DFT results

Compound & Symmetry & Method & Remark & Excess enthalpy over a mechanical mixture of P4/mcc TaTe4 and P4/mcc NbTe4 [meV per atom] \\
\hline
ordered Ta0.5Nb0.5Te4 & P422 & PBE0 & doubtful: it includes the strain energy of another functional's geometry & -1.230 \\